{"compound": "tetragonal BaZnAsF", "space_group": "P4/nmm", "system": "neutral Vac_Zn, 32-atom supercell, referenced to the pure elements", "method": "DFT-r2SCAN", "formation energy E_f [eV]": 1.93}
{"compound": "rock salt ZrP", "system": "neutral Vac_P, 32-atom host supercell, P-rich regime", "method": "DFT-r2SCAN", "remark": "doubtful", "formation energy E_f [eV]": 2.86}
{"compound": "rhombohedral Ba3Al3SiGe2", "space_group": "R32", "system": "(10-10) face, thickness t = 4.4 Å", "method": "DFT-PBEsol", "remark": "doubtful: it includes the strain energy of another functional's geometry", "surface energy σ [J/m^2]": 0.84}
{"compound": "tetragonal lithium iron phosphide LiFeP", "space_group": "P4/nmm", "system": "(100) face, thickness t = 9.1 Å", "method": "DFT-PBEsol", "remark": "doubtful", "workfunction [eV]": 4.31}